| Crystal | Space group | Case | Method | Remark | Result |
|---|---|---|---|---|---|
| hydroxylated rutile SnO2(110), with 4.7 terminal OH and 4.7 bridging OH per nm² | - | etch step *Sn + *OH + HCl(g) + H2O(g) → *Sn-Cl + H2O(g) + H2O(g) (HCl turning OH into H2O, with H2O as the proton's relay), 1.29 nm² supercell | r²SCAN+rVV10 | not checked against measurements; a barrierless path may exist; may be too low, as electrons may enter the slab's coarsely sampled conduction band; sensitive to the slab's thickness | activation barrier (from an intermediate) 0.62 eV |
| Zr | P6_3/mmc, No. 194 | B–vacancy complex, B adjacent to 6 Zr | RPBE on rescaled r²SCAN geometries | not checked against measurements; a site further from the vacancy may bind it more | binding energy of interstitial B to the vacancy (positive if they attract, without zero-point energy) -0.03 eV; binding energy of interstitial B to the vacancy (positive if they attract, with zero-point energy from r2SCAN) -0.03 eV |
| Al at the Σ9 (114)[1-10] symmetric tilt grain boundary in bcc W | - | 1.17 at/nm² of solute | DFT (r2SCAN) | this method missed its lab check | segregation energy from its most stable site in bulk W (negative if bound) (most stable site) -0.74 eV |
| clean ZrN(100) | - | ordered monolayer of the amine C6H7N (R-NH2 → RNH2*, R = phenyl), coverage 3.18 molecules nm⁻², 1 per surface cell | rev-vdW-DF2 | not checked against measurements | reaction energy per molecule (from the uncoated surface and the gas, negative if favourable) -1.25 eV; reaction energy per area (from the uncoated surface and the gas, negative if favourable) -4.0 eV/nm²; work function of the uncoated surface 2.73 eV |
| gaseous TiCp(OMe) | - | name: (cyclopentadienyl)(methoxo)titanium | CCSD(T)//ωB97X-D3(BJ) | not checked against measurements | vertical ionization energy 6.09 eV; adiabatic ionization energy 5.96 eV |
| substitutional N on the O site in amorphous Ga-Zn-O (Ga:Zn = 1:2) | - | original O-site coordination: 1 Ga + 2 Zn at 1.77, 1.90 and 1.96 Å, respectively | hybrid DFT (HSE06) | a learned potential made the glass; not checked against measurements, and a related check on crystals missed; one site in one model | reaction energy of filling the O vacancy (negative if favourable) (from ½N2, charge 0 when empty and -1 when filled, Fermi level at the conduction band minimum) 0.54 eV; reaction energy of filling the O vacancy (negative if favourable) (from ½N2, charge +2 when empty and -1 when filled, Fermi level at the conduction band minimum) -1.04 eV |
| (-111)-oriented monoclinic ZrO2 after surface hydroxylation (4.5 × 10¹⁴ OH/cm² in bridging sites) | - | surface O atom (bonded to H and Zr, and to Al of the adsorbate; 0.4 Å above the adsorbate-free surface's top heavy atom) beside intact adsorbed AlMe2(OiPr), θ = 0.75 nm⁻² | r²SCAN ΔSCF on r²SCAN+rVV10 geometries | its lab check passed, but had no case like this; a bond of the surface opens | core-level O 1s binding energy (from the vacuum level of the adsorbate-free surface, calibrated to one measured line) 536.96 eV; core-level O 1s binding-energy shift (relative to the substrate's own line) 2.30 eV; initial-state part of the O 1s shift (relative to the substrate's own line) 0.91 eV; final-state (screening) part of the O 1s shift (relative to the substrate's own line) 1.39 eV |
| reaction Al(dmap)(CH3)* → Al(dmap)* + CH3* on Al-terminated Ni2Al3(10-11) | - | dmap: 1-dimethylamino-2-propoxide | rev-vdW-DF2 | - | Al-C distance in the transition state (breaking bond) 2.44 Å; magnitude of the transition state's imaginary frequency (rigid slab) 42 cm-1; net Bader charge on the adsorbate in the transition state -0.84 e; zero-point correction to the forward barrier -0.03 eV |
| non-crystalline Ga2O3 | - | O atom (bonded to 3 Ga at 1.87 to 1.97 Å), non-defective cell, melt-quench realization 8 | r²SCAN with semicore states | such values missed their lab check; a learned potential made the glass | quadrupole coupling C_Q of ¹⁷O 5.64 MHz |
| β-Si3N4(0001) with 6.0 NH2 and 6.0 NH per nm² | - | one impact of a neutral 50 eV Ar atom, incident along the normal, aimed at a point 0.1 Å from the highest Si atom, on a line that passes 0.52 Å from H 0.9 Å above the top and 0.98 Å from N at the top, slab at 0 K | RPBE on r²SCAN geometries | not checked against measurements; a longer run might end differently; one trajectory, not a mean | lasting energy change (of the relaxed slab and whatever left it, at rest, over the untouched slab and the free projectile) 4.93 eV |
| shorted metal-ferroelectric-metal structure of Pca2_1 ZrO2(001) with Ti-terminated TiN(111) as top and bottom electrodes | - | 8 cation planes thick, rock-salt TiN strained to fit the film, abrupt single-domain model, polarization counted from cubic fluorite, polarized from bottom to top, with one O moved from the film's outermost layer into the electrode at the bottom interface, one per 80 Å², neutral cell | r²SCAN+rVV10 | not checked against measurements; an electrode reconstructed; the defect may be spread over several sites | number of electrons that the defect gives the bottom electrode's own atoms (Bader) -0.72; number of electrons that the defect gives the top electrode's own atoms (Bader) 0.09; Bader charge of the moved O -1.46 e; depth of the moved O past the electrode's first metal plane 1.10 Å |
| (001)-oriented monoclinic HfO2 after surface hydroxylation (7.6 × 10¹⁴ OH/cm² in bridging sites) | - | surface Hf atom (bonded to 6 O, and to F of the adsorbate; 1.2 Å below the adsorbate-free surface's top heavy atom) beside intact adsorbed SiF4, θ = 0.95 nm⁻² | r²SCAN+rVV10 | - | shortest bond length Hf-O 2.04 Å; longest bond length Hf-O 2.23 Å; bond length Hf-F (to the adsorbate) 2.16 Å |
| the reactant complex of the gas-phase abstraction Zn(C2H5)2 + Cl → Zn(CH3CH)(C2H5) + HCl | - | doublet | ωB97X-D3(BJ) | - | C-H distance (bond that the reaction breaks) 1.10 Å; C-H Mayer bond order (bond that the reaction breaks) 0.95; Cl-H distance (bond that the reaction forms) 3.19 Å; Cl-H Mayer bond order (bond that the reaction forms) 0.00 |
| near-interfacial O_i defect in an a-SiO2/a-InGaZnO4 stack | - | 1.8 Å into the amorphous InGaZnO4 from interface 1, bonded to 1 In + 1 Si + 1 Zn at charge +2, bonded to 1 In + 1 Si + 1 Zn at charge -2 | hybrid DFT (HSE06) | one site in one model; the defect moves or rebonds away from this site | net spin moment (charge state +1) 1 μB; length of the O atom's shortest bond, to Si (charge state +1) 1.648 Å; intrinsic atomic orbital (IAO) charge of the O atom (charge state +1) -0.98 e; largest Hirshfeld spin of one atom, on O (charge state +1) 0.48 μB |
| amorphous In-Ga mixed oxide with a molar In-to-Ga ratio of 1:5 | - | O atom (neighbours Ga at 1.84 Å (which has 4 O), Ga at 1.90 Å (5 O), In at 2.13 Å (5 O)), melt-quench model no. 5, without defects, 1 eV smearing, energy calibration from the experimental ZnO peak position | LAK with a full core hole on r²SCAN geometries | not checked against measurements; a learned potential made the glass | peak cross-section of the O K-edge absorption (1st of 2 peaks) 1.13 Mb; peak cross-section of the O K-edge absorption (2nd of 2 peaks) 1.07 Mb |
| freestanding rutile-type GeO2 (P42/mnm) nanosheet with (101) faces and a thickness of 6 cation layers | - | 2×1 cell, 1 × (O → 2 F) on each face, 46 Å² cell | LDA on r²SCAN+rVV10 geometries | not checked against measurements | surface energy (mean of both faces, relative to the crystal and free HF and H2O at 0 K) 1.3 J/m²; energy relative to the bulk rutile (P42/mnm) phase and free HF and H2O at 0 K 314.3 meV per cation; energy change from the bare film (per O replaced by 2 F, taking up HF and giving off H2O, negative if favorable) -1.850 eV; magnitude of the difference between its faces' vacuum levels 0.00 eV |